We ran MS-PBEl on Nb₅Cr (Cmmm) (at a pressure of 20 GPa) and found that its computed band gap is 0.0 eV. We ran DD-r2SCANH on Mg3BeN2O (P4/mmm) and found that its computed band gap is 3.2 eV. When YZn₂Ga (Amm2) is calculated with r2SCAN+SOC, the computed band gap is 0.0 eV. We ran hybrid DFT (HSE06) on In2Ga5As7 (R3m) and found that its computed band gap is 0.7 eV.